Computed values

When Cl replacing C (ClC) (site 3 of 4) in 8H-silicon carbide (3.12% Cl) is calculated with r2SCAN, the unit cell dimension a is 3.098 angstrom and the cell length c is 20.26 angstrom.

When Hf$_3$N (space group P6$_3$22, #182) is calculated with r2SCAN, the ΔE$_f$ is -1.10 eV atom⁻¹.

When Zn substituting for Al in Ag2CuAl (space group P4mm) (1 in 8) is calculated with PET-OMAD-S (machine-learned potential) (remark: doubtful: it relaxed to a cell whose proportions differ from the given one's by over 8%), the energy of substitution is 0.20 eV.

When V6CoRh (space group Pm-3) is calculated with HSE06, the calculated VBM–CBM gap is 0.00 eV.

We ran DD-r2SCANH on a neutral Cd monovacancy (VCd) (site 1 of 4) in Cd$_2$ZnSSe$_2$ (space group Pm, #6) (48-atom cell) (remark: doubtful: a hybrid seldom loses a moment, so this one has probably kept a false state from its start) and found that its calculated largest gap near E$_F$ is 1.473 eV, its cell spin magnetic moment is 0.000 μ_B and its largest atomic spin magnetic moment is 0.216 μ_B.

When the (001) CaTcF$_6$ surface (space group Fm-3m, #225) (8.3 Å film) is calculated with LDA, the γ$_{surf}$ is 0.37 J m-2.

When Ta$_5$W$_6$Mo (space group Immm, #71) is calculated with r2SCAN, the ΔE$_f$ is -0.10 eV atom⁻¹.

We ran PBEsol on the (11-20) surface of ScInN2 (space group P3m1) (7.1 Å film) and found that its conduction band minimum below the vacuum level is 3.49 eV.

When a neutral He interstitial defect (He$_{i}$) in LiVF$_6$ (space group C2/m, #12) (32-atom cell, from the pure elements) is calculated with r2SCAN+D3(BJ)-ATM, the formation energy E$_f$ is 0.19 eV.

When the (101) tricalcium aluminate surface (space group I4/mmm, #139) (10.8 Å film) is calculated with HISS, the conduction band minimum below the vacuum level is 1.46 eV.

When the (11-20) CaNiSi$_2$ surface (space group P6$_3$/mmc, #194) (3.8 Å film) is calculated with LDA, the calculated VBM–CBM gap is 0.00 eV.

We ran HSE12 on a film with its surfaces parallel to the (110) planes of Ru$_2$Co$_2$NiSi$_{10}$ (about 9 Å thick (on the ordered crystal's own axes), with V for the outermost Co) and found that its total magnetic moment per atom is 0.16 Bohr magnetons per atom.

When the (100) TiIr$_5$ surface (space group Cmmm, #65) (7.6 Å film) is calculated with HISS (remark: doubtful: it includes the strain energy of another functional's geometry), the γ$_{surf}$ is 3.67 J m-2.

We ran DD-r2SCANH on HfSn$_4$Se$_{10}$ (space group P-3m1, #164) and found that its calculated largest gap near E$_F$ is 1.377 eV and its calculated E$_{gap}$ (HOMO-LUMO) is 1.377 eV.

We ran r2SCAN on C replacing N (CN) in Zr$_3$TiN (space group R-3m, #166) (1 in 7) and found that its unit cell dimension a is 6.372 angstrom, its cell length c is 7.805 angstrom, its average nearest-neighbor distance at the 6-coordinate dopant site is 2.270 angstrom and its change in cell volume per atom is 0.657 %.

When MoPt$_2$ (space group Immm, #71) is calculated with vdW-DF3-opt1, the calculated VBM–CBM gap is 0.00 eV.

We ran PBEsol on the (001) surface of MgRhIn2 (space group Cmcm) (8.4 Å film) and found that its vacuum work function is 3.82 eV.

We ran HSE06 on the (100) Ru$_4$FeIr$_4$ surface (space group I4/mmm, #139) (8.0 Å film) and found that its density of states N(E) averaged over approximately E$_F$ ± 0.2 eV is 0.648 states/eV per atom, its electron spin polarization in an energy window around E$_F$ is -11.81 % and its largest atomic spin magnetic moment is 3.606 μ_B.

When Fr$_2$NaFeCl$_6$ (space group Fm-3m, #225) is calculated with optPBE-vdW (remark: doubtful), the harmonic average of the effective mass of holes over crystal directions is 2.143 m0.

We ran PBEsol on Ti replacing Hf (TiHf) in ScHfPt$_4$In$_2$ (space group P-6m2, #187) (1 in 4) and found that its energy of substitution is 0.92 eV.

We ran HSE06 on the (001) surface of PoSe3 (space group Im-3m) (8.8 Å film) (remark: doubtful: it includes the strain energy of another functional's geometry) and found that its γ$_{surf}$ is 0.11 J m-2.

We ran HSE06 on Ir substituting for Co in Ru3CoRh2Al6 (space group Cmmm) (1 in 4) and found that its energy of substitution is -1.72 eV.

When the (110) bismuth niobate surface (space group Cmc2$_1$, #36) (7.6 Å film) is calculated with HSE06 (remark: doubtful), the γ$_{surf}$ is 0.39 J m-2.

When Cd replacing Hg (CdHg) in Rb$_2$NaHgF$_6$ (space group Fm-3m, #225) (1 in 4) is calculated with r2SCAN+SOC (remark: doubtful: the cells may differ in a second way, such as a distortion that only some of them made, so their differences needn't come from the stated change), the density of states N(E) averaged over approximately E$_F$ ± 0.4 eV is 0.493 states/eV per atom.